| Crystal | Space group | System | Method | Remark | Average electron effective mass [m₀] | lab value |
|---|---|---|---|---|---|---|
| AuAlSTe | I2₁2₁2₁ | - | WC | - | 0.09 | - |
| hexagonal diamond silicon | P6₃/mmc | under +0.75% shear between [112̄0] and [0001] | sX-LDA | doubtful | 0.26 | unstrained Si (phase not stated): electron mass 0.19 m_e (lowest value of the anisotropic mass) |